DFT results

| Crystal | Symmetry | Method | States at the Fermi level per eV per atom of its element (V 3d) | States at the Fermi level per eV per atom of its element (Fe 3d) | States at the Fermi level per eV per atom of its element (Rh 4d) |
|---|---|---|---|---|---|
| V2Fe3Rh3 | Pmmm | r2SCAN | 0.93 | 0.72 | 0.45 |